Calculated properties

RPBE//r2SCAN+rVV10 gives the removal of one surface atom as W(g) on initially bare W(110), after adsorbing 3.5 Br per nm² (0.85 nm² cell) (remark: not checked against measurements; an upper bound) an energy of removal at the most favourable site found, using surface ligands where any are needed of 8.70 eV. r2SCAN+rVV10 predicts that the removal of one surface atom as IrF4(g) on 15.7 F per nm² adsorbed on Ir(111) bearing a (2×2) quarter-monolayer of O in fcc hollows (1.02 nm² cell) (remark: not checked against measurements; a rebuilt layer, which a real surface needn't reach; an upper bound) has an energy of removal at the most favourable site found, using surface ligands where any are needed of 3.48 eV. HSE06//r2SCAN+rVV10 predicts that the removal of one surface atom as H2O(g) on pristine Cu2O(111) after adsorption of 9.7 HCl/nm² (1.24 nm² cell) (remark: not checked against measurements; a rebuilt layer, which a real surface needn't reach; an upper bound) has an energy of removal at the most favourable site found, using surface ligands where any are needed of 0.57 eV. rev-vdW-DF2//r2SCAN+rVV10 gives the removal of one surface atom as Ni(g) on N-adsorbed NiSi(010) (7.1 atoms/nm² on the bare surface, Pnma setting with b shortest) (1.13 nm² cell) (remark: not checked against measurements; a rebuilt layer, which a real surface needn't reach; an upper bound; the starting surface has a lower form) an energy of removal at the most favourable site found, using surface ligands where any are needed of 6.44 eV. r2SCAN+rVV10 predicts that the removal of one surface atom as NH3(g) on NH2/H-terminated GaN(10-10) (NH2 on every top Ga, H on every top N) with 2.0 HF nm⁻² adsorbed (0.99 nm² cell) (remark: not checked against measurements; an upper bound) has an energy of removal at the most favourable site found, using surface ligands where any are needed of 0.54 eV. RPBE//r2SCAN+rVV10 gives the removal of one surface atom as SiHBr2(g) on Si(111)-(2×2) with adatoms and rest atoms and 5.9 HBr nm⁻² adsorbed on the initially clean surface (1.53 nm² cell) (remark: not checked against measurements; a rebuilt layer, which a real surface needn't reach; an upper bound) an energy of removal at the most favourable site found, using surface ligands where any are needed of 1.92 eV. HSE06//r2SCAN+rVV10 predicts that the removal of one surface atom as InCl3(g) on Cl-covered In0.5Ga0.5As(110) at a coverage of 2.7 Cl atoms/nm², starting from the clean surface (1.46 nm² cell) (remark: not checked against measurements; a rebuilt layer, which a real surface needn't reach; an upper bound; the alloy is an ordered stand-in) has an energy of removal at the most favourable site found, using surface ligands where any are needed of 2.57 eV. r2SCAN+rVV10 gives the removal of one surface atom as PdCl2(g) on initially bare Pd(111), after adsorbing 3.8 Cl per nm² (0.79 nm² cell) (remark: not checked against measurements; an upper bound; its electronic state is in doubt; r2SCAN+rVV10's magnetism here may be an artefact) an energy of removal at the most favourable site found, using surface ligands where any are needed of 6.04 eV.